ordered Mg0.8Hg0.2O (space group Immm) by PBE → cell volume per atom 11.1 A^3/atom
HfSnS2Se2 (space group P3m1) by MACE-MPA-0+D3(BJ) (machine-learned potential) → cell volume per atom 23.4 A^3/atom
GeSb2Se2Te2 (space group I-4m2) by WC → cell volume per atom 29.1 A^3/atom
HfTi7N8 (space group P2/m) by LDA → cell volume per atom 9.4 A^3/atom
In3P2Sb (space group F222) by PET-OMAD-S (machine-learned potential) → cell volume per atom 28.2 A^3/atom
Al3Ga3P2As4 (space group Cm) by PBEsol → cell volume per atom 21.9 A^3/atom
Li4InVO6 (space group Cm), biaxially strained by +1% in the (001) plane by PET-OMat-S (machine-learned potential) → cell volume per atom 12.2 A^3/atom
ordered GaP0.5As0.5 (space group P3m1) by PBE → cell volume per atom 22.3 A^3/atom
Na2H2NCl (space group Pm) by PET-OMat-S (machine-learned potential) → cell volume per atom 14.0 A^3/atom
Pb2SnSSe2 (space group Immm), +1.5% uniaxial strain parallel to [100] by PBEsol → cell volume per atom 27.0 A^3/atom
ordered Ge0.2Si0.8C (space group I-4m2) by GFN1-xTB (tight binding) → cell volume per atom 11.5 A^3/atom
PbSiC2 (space group R3m) by LAK → cell volume per atom 14.6 A^3/atom